Simulation summary

compound; symmetry; case; theory; remark; result
orthorhombic InSn; Fddd, #70; -; DFT-r2SCAN; -; volume per atom 26.9 Å3/atom
K2HgSiS2Se2; C2; -; PET-OMAD-S+D3(BJ) (machine-learned potential); -; bulk modulus B 36 GPa
orthorhombic W₂CSi; Pmc2₁, #26; -; r2SCAN+D3(BJ); -; formation enthalpy 0.20 eV/atom
trigonal Ga₃PAsSb; P3m1, #156; on the lattice of In3PAsSb; DFT (LDA); -; calculated electronic band gap 0.00 eV
NaRa2O6I; Fm-3m; -; DFT-PBEsol; -; calculated electronic band gap 2.28 eV
2H-TaS2; P63/mmc; +3% uniaxial strain along [1-100]; r2SCAN+D3(BJ); -; mean transverse normal strain -0.594 %
BaSrSn2N4; I-4; -; rev-vdW-DF2; doubtful: the cell and its end members may not have kept one structure; ΔE_mix vs. I-42d BaSnN₂ and I-42d SrSnN₂ 10.78 meV per atom
tetragonal GaAl₄As₄Sb; I-4m2, #119; -; M08-SO; -; calculated smallest direct gap 3.421 eV